Co$_2$B(110) with an A15 W(111) overlayer by r²SCAN+rVV10 → work of separation 6.53 J/m², shortest distance across 2.36 Å, contact potential -0.322 eV